{"compound": "FeCrSiGe", "space_group": "P21", "system": "+1% biaxial strain in the (100) plane, other dimensions held", "method": "LDA", "electronic DOS in a window of about ±0.2 eV centered on the Fermi energy [states/eV per atom]": 0.826, "spin polarization near the Fermi level [%]": -28.06, "maximum spin magnetic moment on a single atom [μ_B]": 0.932}
{"compound": "C2 Ge1 Sn1 Ti2", "space_group": "P3m1, no. 156", "method": "LDA", "electronic DOS in a window of about ±0.2 eV centered on the Fermi energy [states/eV per atom]": 0.468}
{"compound": "CuO", "system": "sheet, on the lattice of SnO", "method": "PBEsol", "electronic DOS in a window of about ±0.2 eV centered on the Fermi energy [states/eV per atom]": 0.430}
{"compound": "Hf1 N3 Nb2", "space_group": "P-3m1, no. 164", "method": "PBE+rVV10L", "electronic DOS in a window of about ±0.2 eV centered on the Fermi energy [states/eV per atom]": 0.418}
{"compound": "cubic perovskite BaRuO3", "system": "under +0.75% shear between [110] and [001]", "method": "PBE", "electronic DOS in a window of about ±0.2 eV centered on the Fermi energy [states/eV per atom]": 0.443, "spin polarization near the Fermi level [%]": -5.69, "maximum spin magnetic moment on a single atom [μ_B]": 1.463}
{"compound": "V2Co3Cu3", "space_group": "C2/m", "system": "-4.5% uniaxial strain along [001], other dimensions held", "method": "PBE", "electronic DOS in a window of about ±0.2 eV centered on the Fermi energy [states/eV per atom]": 0.634, "strain energy E_s [meV atom⁻¹]": 20.46, "uniaxial stress (tension positive) [GPa]": -13.30}
{"compound": "AuGa2", "space_group": "Fm-3m", "method": "PBE+D3", "electronic DOS in a window of about ±0.2 eV centered on the Fermi energy [states/eV per atom]": 0.312}
{"compound": "Na4 Pt1 Ru1 Sb4", "space_group": "C2/m, no. 12", "system": "uniaxial strain ε = +2.25% along [010]", "method": "r²SCAN", "electronic DOS in a window of about ±0.2 eV centered on the Fermi energy [states/eV per atom]": 0.343}
{"compound": "Hf1 S1 Te1", "system": "2D form", "method": "LDA", "remark": "doubtful", "electronic DOS in a window of about ±0.2 eV centered on the Fermi energy [states/eV per atom]": 0.274}
{"compound": "Ag1 Cu1 In1 Sn1", "space_group": "Pm, no. 6", "system": "P = 2 GPa", "method": "PBEsol", "electronic DOS in a window of about ±0.2 eV centered on the Fermi energy [states/eV per atom]": 0.353}
{"compound": "Nb4CN3", "space_group": "Cmmm", "method": "PBEsol", "electronic DOS in a window of about ±0.2 eV centered on the Fermi energy [states/eV per atom]": 0.420}
{"compound": "B1 N2 Sc1", "space_group": "P-6m2, no. 187", "method": "r2SCAN+rVV10", "remark": "doubtful", "electronic DOS in a window of about ±0.2 eV centered on the Fermi energy [states/eV per atom]": 0.219}
{"compound": "B1 Si2 Ti6", "space_group": "P-62m, no. 189", "system": "(0001) plane strained biaxially by +1%", "method": "r²SCAN", "electronic DOS in a window of about ±0.2 eV centered on the Fermi energy [states/eV per atom]": 0.567}
{"compound": "CaCdSn", "space_group": "P-62m", "method": "PBEsol", "electronic DOS in a window of about ±0.2 eV centered on the Fermi energy [states/eV per atom]": 0.140}
{"compound": "Hf2ZrTiSi4", "space_group": "Pm", "method": "WC", "electronic DOS in a window of about ±0.2 eV centered on the Fermi energy [states/eV per atom]": 0.265}
{"compound": "C5 Hf1 Nb1 Ta3", "space_group": "I4mm, no. 107", "system": "+1.5% biaxial (100) strain at constant perpendicular cell length", "method": "BLYP", "electronic DOS in a window of about ±0.2 eV centered on the Fermi energy [states/eV per atom]": 0.322}